Compound, Case, Functional, Shortest bond from adsorbate N to surface W [Å]
NH₃ on an otherwise clean W(110) surface, "not dissociated, surface concentration 0.88E14 cm-2", vdW-DF2, 2.37